- slab model of the monoclinic HfO$_2$ ($\bar{1}$11) surface (P21/c, free-standing, 6 cation layers), bare, doped with 1 Ce for Hf per 44 Å² cell, dopants in the middle layers: r²SCAN+rVV10 (remark: not checked against measurements) mean effective coordination number of Ce 6.7, mean bond length of Ce 2.241 Å, mean Bader charge of Ce 2.39 e, mean change in the bond vectors far from the dopants 0.01 Å